| Crystal | Symmetry | System | Theory | Remark | E_surf [J/m^2] | lab value |
|---|---|---|---|---|---|---|
| hcp In | P63/mmc | (0001) surface, 10.5 Å film | PET-OMat-S (machine-learned potential) | - | 0.2 | In (phase not stated): mean surface energy 0.674 J/m² (high temperature, printed temperature unit doubtful) |
| InGa2Sb3 | Cm | (010) surface, 6.7 Å film | r2SCAN | - | 0.5 | - |
| (11-20) InAlS3 surface | R3c, no. 161 | 12.7-Å-thick slab | PBE | - | 0.4 | - |
| gray antimony (Sb) | - | (11-20) slab, 13.1-Å-thick slab | PBE | - | 0.4 | - |
| (11-20) LiIr surface | P-6m2, no. 187 | 4.0-Å-thick slab | SevenNet-l3i5 (machine-learned potential) | - | 2.2 | - |
| (10-10) CoPd surface | R-3m, no. 166 | 3.8-Å-thick slab | PBE | doubtful: it includes the strain energy of another functional's geometry | 1.9 | - |
| (110) chalcopyrite AgGaSe2 surface | - | 4.2-Å-thick slab | r2SCAN | - | 0.3 | - |
| (111) Pd3Li surface | Pm-3m, no. 221 | 4.5-Å-thick slab | r2SCAN | doubtful: it includes the strain energy of another functional's geometry | 1.4 | - |